DFT results

r2SCAN+rVV10//rev-vdW-DF2 predicts that the reaction Cu(cod)* → Cu(cyclo[CH2CH2CHCHCH2CHCHCH])* + H* on Al/Cu-terminated θ-CuAl2(101) (cod: 1,5-cyclooctadiene) (remark: the same calculation in rev-vdW-DF2 missed its lab check) has an activation barrier from the adsorbed reactant of 0.88 eV.
PBEsol on HSE06 geometries gives Cu substituting for Hf in hafnon (HfSiO4) (charge -1, spin 1, about C2v symmetry, nucleus: O with 1 Si at 1.63 Å, 1 Cu at 2.00 Å and 1 Hf at 2.14 Å, 2.0 Å from the atom with the most spin, mean of 2 alike) an isotropic ¹⁷O hyperfine coupling a of -23.4 MHz, an axial ¹⁷O hyperfine coupling b (A∥ = a + 2b) of -18.7 MHz, a quadrupole coupling eQVzz/h of ¹⁷O of 4.99 MHz and a net spin on the atom (in its Voronoi cell) of 0.222 electrons.
DD-r2SCAN gives Os substituting for Ti in tetragonal TiSrO3 (total magnetic moment 1 μB for q = +3 and 2 μB for q = +2) (remark: depends on the cell's size; may include a distortion of the host itself; such values missed their lab check) a vertical emission energy if radiative (electron capture at charge +3) of 1.75 eV, a vertical photoionization energy (electron release from charge +2) of 3.41 eV, a vertical emission energy if radiative (hole capture at charge +2) of 0.34 eV and a vertical photoionization energy (hole release from charge +3) of 2.00 eV.
optB88-vdW//rev-vdW-DF2 gives SiCl2N(CH3)2* → N(CH3)2* + SiCl2* on the Sc/Si-terminated ScSi(010) surface (lattice parameters c < a < b) (remark: not checked against measurements) a reaction energy (each species adsorbed separately) of -0.21 eV.